DFT results

[DFT (r2SCAN)] SnIrSe [P21/c, no. 14], at a temperature of 300 K: wavenumber below which modes carry 50% of the heat in a polycrystal with 100 nm grains = 74 cm-1, wavenumber below which modes carry 90% of the heat in a polycrystal with 100 nm grains = 132 cm-1
[r2SCAN+U] Cr(SO4)F [P-1, no. 2], at a temperature of 300 K: wavenumber below which modes carry 50% of the heat in a polycrystal with 100 nm grains = 103 cm-1, wavenumber below which modes carry 90% of the heat in a polycrystal with 100 nm grains = 371 cm-1
[DFT (r2SCAN)] MgCd2S3 [Cmc21, no. 36], at a temperature of 300 K: wavenumber below which modes carry 50% of the heat in a polycrystal with 100 nm grains = 43 cm-1, wavenumber below which modes carry 90% of the heat in a polycrystal with 100 nm grains = 99 cm-1
[r2SCAN+rVV10] monoclinic GeAs [C2/m], at 300 K: wavenumber below which modes carry 50% of the heat in a polycrystal with 100 nm grains = 67 cm-1, wavenumber below which modes carry 90% of the heat in a polycrystal with 100 nm grains = 117 cm-1
[r2SCAN+rVV10] BaCa5Te6 [C2/m, no. 12], at a temperature of 300 K: wavenumber below which modes carry 50% of the heat in a polycrystal with 100 nm grains = 51 cm-1, wavenumber below which modes carry 90% of the heat in a polycrystal with 100 nm grains = 98 cm-1
[DFT (r2SCAN)] RbCr5S8 [C2/m], at 600 K: wavenumber below which modes carry 50% of the heat in a polycrystal with 100 nm grains = 115 cm-1, wavenumber below which modes carry 90% of the heat in a polycrystal with 100 nm grains = 214 cm-1
[r2SCAN+rVV10] CdBeTe2 [Pmc21, no. 26], at a temperature of 600 K: wavenumber below which modes carry 50% of the heat in a polycrystal with 100 nm grains = 44 cm-1, wavenumber below which modes carry 90% of the heat in a polycrystal with 100 nm grains = 109 cm-1
[DFT (r2SCAN)] scheelite-type PrAsO4, at a temperature of 300 K: wavenumber below which modes carry 50% of the heat in a polycrystal with 100 nm grains = 89 cm-1, wavenumber below which modes carry 90% of the heat in a polycrystal with 100 nm grains = 225 cm-1
[DFT (r2SCAN)] K3Tb(PO4)2 [P21/m, no. 11], at a temperature of 600 K: wavenumber below which modes carry 50% of the heat in a polycrystal with 100 nm grains = 54 cm-1, wavenumber below which modes carry 90% of the heat in a polycrystal with 100 nm grains = 262 cm-1
[r2SCAN+U] Ti2V4O9 [P-3c1, no. 165], at a temperature of 300 K: wavenumber below which modes carry 50% of the heat in a polycrystal with 100 nm grains = 114 cm-1, wavenumber below which modes carry 90% of the heat in a polycrystal with 100 nm grains = 262 cm-1
[DFT (r2SCAN)] Cu2SiSe3 [Cmc21, no. 36], at a temperature of 300 K: wavenumber below which modes carry 50% of the heat in a polycrystal with 100 nm grains = 41 cm-1, wavenumber below which modes carry 90% of the heat in a polycrystal with 100 nm grains = 101 cm-1
[r2SCAN+U] Mg2Co3O8 [P-1, no. 2], at a temperature of 600 K: wavenumber below which modes carry 50% of the heat in a polycrystal with 100 nm grains = 124 cm-1, wavenumber below which modes carry 90% of the heat in a polycrystal with 100 nm grains = 268 cm-1
[DFT (r2SCAN)] double perovskite Sr2SmSbO6, at a temperature of 600 K: wavenumber below which modes carry 50% of the heat in a polycrystal with 100 nm grains = 65 cm-1, wavenumber below which modes carry 90% of the heat in a polycrystal with 100 nm grains = 283 cm-1
[DFT (r2SCAN)] AgCuCr4Se8 [F-43m, no. 216], at a temperature of 600 K: wavenumber below which modes carry 50% of the heat in a polycrystal with 100 nm grains = 44 cm-1, wavenumber below which modes carry 90% of the heat in a polycrystal with 100 nm grains = 124 cm-1
[DFT (r2SCAN)] CaPdTeO6 [P-31c], at 300 K: wavenumber below which modes carry 50% of the heat in a polycrystal with 100 nm grains = 105 cm-1, wavenumber below which modes carry 90% of the heat in a polycrystal with 100 nm grains = 221 cm-1
[r2SCAN+rVV10] Ba2CuAsO [P21/m, no. 11], at a temperature of 300 K: wavenumber below which modes carry 50% of the heat in a polycrystal with 100 nm grains = 50 cm-1, wavenumber below which modes carry 90% of the heat in a polycrystal with 100 nm grains = 103 cm-1
[DFT (r2SCAN)] Ca2PF [Pmmn], at 600 K: wavenumber below which modes carry 50% of the heat in a polycrystal with 100 nm grains = 108 cm-1, wavenumber below which modes carry 90% of the heat in a polycrystal with 100 nm grains = 233 cm-1
[DFT (r2SCAN)] Sr2InRh3O8 [R3m, no. 160], at a temperature of 600 K: wavenumber below which modes carry 50% of the heat in a polycrystal with 100 nm grains = 141 cm-1, wavenumber below which modes carry 90% of the heat in a polycrystal with 100 nm grains = 274 cm-1
[DFT (r2SCAN)] Lu2O2(O2) [C2/m, no. 12], at a temperature of 300 K: wavenumber below which modes carry 50% of the heat in a polycrystal with 100 nm grains = 100 cm-1, wavenumber below which modes carry 90% of the heat in a polycrystal with 100 nm grains = 182 cm-1
[DFT (r2SCAN)] CuScF5 [C2/c, no. 15], at a temperature of 300 K: wavenumber below which modes carry 50% of the heat in a polycrystal with 100 nm grains = 96 cm-1, wavenumber below which modes carry 90% of the heat in a polycrystal with 100 nm grains = 360 cm-1
[DFT (r2SCAN)] AgIrF5 [C2/c, no. 15], at a temperature of 300 K: wavenumber below which modes carry 50% of the heat in a polycrystal with 100 nm grains = 48 cm-1, wavenumber below which modes carry 90% of the heat in a polycrystal with 100 nm grains = 399 cm-1
[DFT (r2SCAN)] MnSc2S4 [C2/m, no. 12], at a temperature of 300 K: wavenumber below which modes carry 50% of the heat in a polycrystal with 100 nm grains = 85 cm-1, wavenumber below which modes carry 90% of the heat in a polycrystal with 100 nm grains = 256 cm-1
[r2SCAN+rVV10] BaAsS3 [P21/c, no. 14], at a temperature of 300 K: wavenumber below which modes carry 50% of the heat in a polycrystal with 100 nm grains = 31 cm-1, wavenumber below which modes carry 90% of the heat in a polycrystal with 100 nm grains = 74 cm-1
[r2SCAN+rVV10] Sr5P8 [C2/m, no. 12], at a temperature of 600 K: wavenumber below which modes carry 50% of the heat in a polycrystal with 100 nm grains = 66 cm-1, wavenumber below which modes carry 90% of the heat in a polycrystal with 100 nm grains = 131 cm-1